## bare W(110) slab, reaction Ta(NMe2)5 → Ta(NMe2)4* + NMe2* (Ta(NMe2)5 = pentakis(dimethylamido)tantalum) at a full inhibitor layer of aniline (bound by aniline → C6H6N* + ½ H2; 2.7 per nm²), less one molecule per cell,, 1.48 nm² cell
optB88-vdW//r2SCAN+rVV10 results
remark: not checked against measurements; a product has no bond to the surface, and might desorb
reaction energy (from the separated reactants to the adsorbed products): -0.39 eV

## amorphous Al₂O₃ bearing 7.2 fluorine atoms per square nanometer, reaction [C6H6N]H* + Hf(NMe2)4 → [C6H6N]Hf(NMe2)3* + HNMe2 (Hf(NMe2)4 = tetrakis(dimethylamido)hafnium) at a full inhibitor layer of aniline (bound by aniline → aniline*; 0.9 per nm²), 1.11 nm² cell
r2SCAN+rVV10 results
remark: an unconfirmed saddle; one patch of a glass that a learned potential made; the slab has a lower form
reacting H-N distance at the transition state (shorter of two): 1.15 Å
reacting H-N distance at the transition state (longer of two): 1.53 Å
reacting Hf-N distance at the transition state (shorter of two): 2.18 Å
reacting Hf-N distance at the transition state (longer of two): 3.92 Å

## bare TiN(100) surface, reaction Ru(EtCp)2 → C14H17Ru* + H* (by C-H scission, on the surface's metal atoms; Ru(EtCp)2 = bis(ethylcyclopentadienyl)ruthenium) at a full inhibitor layer of diethyl disulfide (bound by Et2S2 → 2 C2H5S*; 2.8 per nm²), 1.78 nm² cell, gas at 10 Pa
transition-state theory on r2SCAN+rVV10 results
remark: not checked against measurements; from a constrained structure, not a true saddle; its electronic state is in doubt; with estimated vibrations
Arrhenius activation energy of the reaction from the adsorbed state (250 °C): 2.64 eV
log10 of the prefactor of the reaction from the adsorbed state in s⁻¹ (250 °C): 13.5
log10 of the rate constant of the reaction from the adsorbed state in s⁻¹ (250 °C): -12.0
log10 of the reaction probability per collision (250 °C): -25.0

## hydroxylated α-cristobalite SiO₂(101) (4.9 single silanols/nm²), reaction Mo(PhEt)2 → Mo(PhEt)* + PhEt (Mo(PhEt)2 = bis(ethylbenzene)molybdenum), 1.63 nm² cell
ωB97M-V//r2SCAN+rVV10 results
remark: r2SCAN+rVV10 missed its lab check on barriers; a lower path may exist; the products lie above the transition state
activation barrier (from the adsorbed state): 2.65 eV
transition-state energy (relative to the separated reactants): 1.54 eV

## wurtzite CoO(0001) with 5.7 bridging OH per nm² (a model of cobalt's native oxide), carrying the product of O-H* + Mo(NMe2)4 → O-Mo(NMe2)3* + HNMe2, H2 adsorbed, 1.40 nm² cell, gas at 10 Pa
transition-state theory on rev-vdW-DF2//r2SCAN+rVV10 results
remark: not checked against measurements; the precursor's own reaction is doubtful; the reference surface relaxed to a lower form; this method nearly closes the oxide's gap
log10 of the equilibrium fractional coverage by the intact molecule, ignoring reactions (250 °C): -8.2

## bare CoSi2(111), ending in a Si-Co-Si trilayer, reaction Hf(NMe2)4 → C8H23HfN4* + H* (by C-H scission; Hf(NMe2)4 = tetrakis(dimethylamido)hafnium) at a full inhibitor layer of butanethiol (bound by BuSH → C4H9S* + H*; 3.6 per nm²), 1.10 nm² cell, gas at 10 Pa
transition-state theory on optB88-vdW//r2SCAN+rVV10 results
remark: not checked against measurements; a product has no bond to the surface, and might desorb; assumes that the H is carried off; from a constrained structure, not a true saddle; with estimated vibrations
log10 of the net rate per site in s⁻¹, ignoring competing reactions (150 °C): -21.1
log10 of the net rate per site in s⁻¹, ignoring competing reactions (250 °C): -18.7
log10 of the net rate per site in s⁻¹, ignoring competing reactions (350 °C): -17.1

## amorphous HfO₂ surface bearing 6.7 OH groups per nm², MoO2Cl2 adsorbed on a full inhibitor layer of bis(dimethylamino)dimethylsilane (bound by SiMe2(NMe2)2 + H* → SiC4H12N* + C2H7N; 1.7 per nm²), less one molecule per cell,, 1.19 nm² cell
transition-state theory on HSE06-D3(BJ)//r2SCAN+rVV10 results
remark: not checked against measurements; one patch of a glass that a learned potential made; with estimated vibrations
Arrhenius activation energy of molecular desorption (400 °C): 1.52 eV
log10 of the rate constant of molecular desorption in s⁻¹ (250 °C): 3.2
log10 of the rate constant of molecular desorption in s⁻¹ (400 °C): 6.5
log10 of the rate constant of molecular desorption in s⁻¹ (550 °C): 8.6

## amorphous Si₃N₄ film surface with NH₂ and NH site densities of 4.3 and 4.3 nm⁻², respectively, reaction N-H* + Hf(NMe2)4 → N-Hf(NMe2)3* + HNMe2 (Hf(NMe2)4 = tetrakis(dimethylamido)hafnium) at a full inhibitor layer of 1,2-ethanedithiol (bound by ethanedithiol + NH2* → C2H5S2* + NH3; 3.4 per nm²), less one molecule per cell,, 1.16 nm² cell, gas at 10 Pa
transition-state theory on HSE06-D3(BJ)//r2SCAN+rVV10 results
remark: not checked against measurements; its edge-sharing tetrahedra may be unusually reactive; one patch of a glass that a learned potential made; the reference layer relaxed to a lower form; the slab has a lower form; with estimated vibrations
log10 of the rate constant of the reaction from the adsorbed state in s⁻¹ (250 °C): -10.3

## bare Ru(0001), reaction [C8H18O3P]* + HfCl4 → Cl* + [C8H18O3P]HfCl3* at a full inhibitor layer of octylphosphonic acid (bound by OctPO3H2 → PC8H18O3* + ½ H2; 5.7 per nm²), 1.57 nm² cell
optB88-vdW//r2SCAN+rVV10 results
remark: not checked against measurements; a lower path may exist; the top may be a constrained point on the way into the layer
transition-state energy (relative to the separated reactants): 3.43 eV

## amorphous MoO₃ slab with a surface OH density of 4.1 per nm², modeling the native oxide on molybdenum, bis(ethylcyclopentadienyl)ruthenium adsorbed on a full inhibitor layer of ethanol (bound by EtOH + OH* → C2H5O* + H2O; 3.4 per nm²), 1.46 nm² cell
transition-state theory on rev-vdW-DF2//r2SCAN+rVV10 results
remark: not checked against measurements; its electronic state is in doubt; one patch of a glass that a learned potential made; with estimated vibrations
Arrhenius activation energy of molecular desorption (250 °C): 0.76 eV
log10 of the rate constant of molecular desorption in s⁻¹ (150 °C): 9.1
log10 of the rate constant of molecular desorption in s⁻¹ (250 °C): 10.9
log10 of the rate constant of molecular desorption in s⁻¹ (350 °C): 12.1

## bare Mo(110) slab, MoO2Cl2 adsorbed on a full inhibitor layer of (dimethylamino)dimethyl(3,3,3-trifluoropropyl)silane (bound by SiMe2(C2H4CF3)(NMe2) → SiC7H15NF3* + ½ H2; 2.0 per nm²), less one molecule per cell,, 1.54 nm² cell
r2SCAN+rVV10 results
shortest distance from the molecule's Mo to the surface's Mo: 2.48 Å
height of the precursor's Mo above the undisturbed layer's top heavy atom: -4.3 Å
net Bader charge of the adsorbed molecule: -2.58 e

## amorphous Ta₂O₅ surface bearing 4.7 OH groups per nm², bis(cyclopentadienyl)dihydridomolybdenum adsorbed, 1.27 nm² cell
rev-vdW-DF2//r2SCAN+rVV10 results
remark: not checked against measurements; one patch of a glass that a learned potential made; the slab has a lower form
molecular adsorption energy (negative if bound): -1.11 eV

## bare Cu(111) slab, reaction Ru(C6H6)(chd) → C12H13Ru* + H* (by C-H scission; Ru(C6H6)(chd) = (benzene)(1,3-cyclohexadiene)ruthenium) at a full inhibitor layer of butanethiol (bound by BuSH → C4H9S* + ½ H2; 6.1 per nm²), 1.48 nm² cell, gas at 10 Pa
transition-state theory on r2SCAN+rVV10 results
remark: not checked against measurements; a surface atom is drawn up, over an unknown barrier; from a constrained structure, not a true saddle; the final products' energy is unknown; with estimated vibrations
log10 of the net rate per site in s⁻¹, ignoring competing reactions (150 °C): -53.9
log10 of the net rate per site in s⁻¹, ignoring competing reactions (250 °C): -43.8
log10 of the net rate per site in s⁻¹, ignoring competing reactions (350 °C): -36.8

## a-WO₃ surface (4.1 OH nm⁻²) representing the native oxide of tungsten, reaction [C4H9O3P]H* + MoO2Cl2 → [C4H9O3P]MoO2Cl* + HCl at a full inhibitor layer of butylphosphonic acid (bound by BuPO3H2 + OH* → PC4H10O3* + H2O; 1.4 per nm²), less one molecule per cell,, 1.46 nm² cell
HSE06-D3(BJ)//r2SCAN+rVV10 results
remark: not checked against measurements; a lower path may exist; from a constrained structure, not a true saddle; one patch of a glass that a learned potential made; the products lie above the transition state
transition-state energy (relative to the separated reactants): -0.23 eV

## clean c-TaN(100), distorted, reaction Mo(PhEt)2 → C16H19Mo* + H* (by C-H scission, on the surface's metal atoms; Mo(PhEt)2 = bis(ethylbenzene)molybdenum), 1.54 nm² cell, gas at 10 Pa
transition-state theory on optB88-vdW//r2SCAN+rVV10 results
remark: r2SCAN+rVV10 missed its lab check on sticking probabilities; a higher saddle may lie on the way; a structure isn't fully relaxed; its electronic state is in doubt; the adsorbed molecule has a nearly broken bond; the ideal slab's distortion is peculiar to this cell
log10 of the net rate per site in s⁻¹, ignoring competing reactions (150 °C): 4.2
log10 of the net rate per site in s⁻¹, ignoring competing reactions (250 °C): 4.1
log10 of the net rate per site in s⁻¹, ignoring competing reactions (350 °C): 4.1
log10 of the net rate per site in s⁻¹, ignoring competing reactions (450 °C): 4.0

## amorphous Si₂N₂O slab bearing NH₂ (1.7 nm⁻²), OH (3.4 nm⁻²) and NH (3.4 nm⁻²), reaction O-[C3H9Si]* + Ru(EtCp)2 → O-Ru(EtCp)* + [C3H9Si]EtCp (Ru(EtCp)2 = bis(ethylcyclopentadienyl)ruthenium) at a full inhibitor layer of (dimethylamino)trimethylsilane (bound by SiMe3(NMe2) + H* → SiC3H9* + C2H7N; 2.5 per nm²), less one molecule per cell,, 1.18 nm² cell
optB88-vdW//r2SCAN+rVV10 results
remark: not checked against measurements; a higher saddle may lie on the way; from a constrained structure, not a true saddle; its edge-sharing tetrahedra may be unusually reactive; one patch of a glass that a learned potential made; the slab has a lower form
transition-state energy (relative to the separated reactants): 2.93 eV
activation barrier (from the adsorbed state): 3.91 eV

## disordered RuO₂/Ru(0001) with 3.8 OH nm⁻², a stand-in for ruthenium's native oxide, tetrakis(dimethylamido)hafnium adsorbed on a full inhibitor layer of pyridine (bound by pyridine → pyridine*; 1.9 per nm²), less one molecule per cell,, 1.57 nm² cell
optB88-vdW//r2SCAN+rVV10 results
remark: not checked against measurements; its electronic state is in doubt; one patch of a glass that a learned potential made
molecular adsorption energy (negative if bound): -2.14 eV